First-principles data

We ran harmonic transition-state theory on RPBE//rev-vdW-DF2 on CH₂NH* → CH₂N* + H* on θ-CuAl₂(101) (Al/Cu-terminated) and found that its log10(k_f/s⁻¹) at 200 °C is -0.8, its log10(k_f/s⁻¹) at 300 °C is 1.7, its log10(k_f/s⁻¹) at 400 °C is 3.4, its log10 of the reverse rate constant in s⁻¹ at 300 °C, per site at unit coverages is 3.6 and its log10 of the reaction probability per gas-surface collision at 300 °C is -8.3.